Compound & Space group & Case & Functional & Electronic density of states near the Fermi level (within about 0.4 eV) [states/eV per atom] \\
\hline
1T-silicon ditelluride & - & Pb_Si, 1 out of 9 & r²SCAN+D3(BJ) & 0.407 \\
rhombohedral Nb₂Ta₅C₇ & R3̄m, rhombohedral & - & HSEsol & 0.272 \\